Simulation summary

formula  space group  functional  result
tetragonal BaGeP$_{2}$  I-42d  r2SCAN+rVV10  mean vibrational wavenumber of the Ba sublattice 80 cm^-1; mean vibrational wavenumber of the Ge sublattice 183 cm^-1; mean vibrational wavenumber of the P sublattice 247 cm^-1
cubic TcFr$_{2}$Cl$_{6}$  Fm-3m  r2SCAN+rVV10  mean vibrational wavenumber of the Fr sublattice 46 cm^-1; mean vibrational wavenumber of the Tc sublattice 191 cm^-1; mean vibrational wavenumber of the Cl sublattice 174 cm^-1
MnPO3F·2H2O  P-1  r2SCAN+U+rVV10  mean vibrational wavenumber of the Mn sublattice 187 cm^-1; mean vibrational wavenumber of the H sublattice 1671 cm^-1; mean vibrational wavenumber of the P sublattice 638 cm^-1; mean vibrational wavenumber of the O sublattice 461 cm^-1; mean vibrational wavenumber of the F sublattice 351 cm^-1
CuAu-ordered CuAlSe2  P-4m2  r2SCAN+rVV10  mean vibrational wavenumber of the Cu sublattice 112 cm^-1; mean vibrational wavenumber of the Al sublattice 288 cm^-1; mean vibrational wavenumber of the Se sublattice 146 cm^-1
monoclinic VO$_{3}$  C2/m  r2SCAN+rVV10  mean vibrational wavenumber of the V sublattice 363 cm^-1; mean vibrational wavenumber of the O sublattice 430 cm^-1
orthorhombic HgAg$_{2}$SI$_{2}$  Cmc2$_{1}$  r2SCAN+rVV10  mean vibrational wavenumber of the Ag sublattice 67 cm^-1; mean vibrational wavenumber of the Hg sublattice 68 cm^-1; mean vibrational wavenumber of the S sublattice 266 cm^-1; mean vibrational wavenumber of the I sublattice 78 cm^-1
tetragonal ZnBeSi$_{2}$P$_{4}$  I-4  r²SCAN  mean vibrational wavenumber of the Be sublattice 481 cm^-1; mean vibrational wavenumber of the Zn sublattice 165 cm^-1; mean vibrational wavenumber of the Si sublattice 363 cm^-1; mean vibrational wavenumber of the P sublattice 322 cm^-1
cubic Hg$_{3}$Te$_{2}$Br$_{2}$  I2$_{1}$3  r2SCAN+rVV10  mean vibrational wavenumber of the Hg sublattice 62 cm^-1; mean vibrational wavenumber of the Te sublattice 114 cm^-1; mean vibrational wavenumber of the Br sublattice 76 cm^-1
CuPt-ordered In$_{2}$AsP  -  r2SCAN+rVV10  mean vibrational wavenumber of the In sublattice 122 cm^-1; mean vibrational wavenumber of the As sublattice 178 cm^-1; mean vibrational wavenumber of the P sublattice 284 cm^-1
β-cobalt tetraborate  -  r2SCAN+U  mean vibrational wavenumber of the Co sublattice 202 cm^-1; mean vibrational wavenumber of the B sublattice 840 cm^-1; mean vibrational wavenumber of the O sublattice 616 cm^-1
Mg14CdZnO16  P4/mmm  r²SCAN  mean vibrational wavenumber of the Mg sublattice 336 cm^-1; mean vibrational wavenumber of the Cd sublattice 174 cm^-1; mean vibrational wavenumber of the Zn sublattice 183 cm^-1; mean vibrational wavenumber of the O sublattice 431 cm^-1
hexagonal FeMnLa$_{3}$S$_{7}$  P6$_{3}$  r²SCAN  mean vibrational wavenumber of the La sublattice 102 cm^-1; mean vibrational wavenumber of the Mn sublattice 143 cm^-1; mean vibrational wavenumber of the Fe sublattice 214 cm^-1; mean vibrational wavenumber of the S sublattice 220 cm^-1